Simulation summary

formula  space group  case  method  result
Al3PAs2  #119  +3.6% strain applied along the [001] axis  SCAN  elastic strain energy 7.828 meV atom⁻¹; uniaxial stress σ (positive in tension) 3.287 GPa
Al2GaP3  #20  -  DFT (PBEsol)  ΔE relative to the C222 configuration -0.045 meV atom⁻¹